DFT results

PET-MAD-S 1.6 (machine-learned potential) gives omega-phase Ti (+2.4% uniaxial strain along [1-100], other dimensions held) (remark: without LO-TO splitting) an ω_max(Γ) of 215 1/cm.

DFT (PBEsol) gives Pd3Cu5 (space group Cmmm) (remark: without LO-TO splitting) an ω_max(Γ) of 251 1/cm.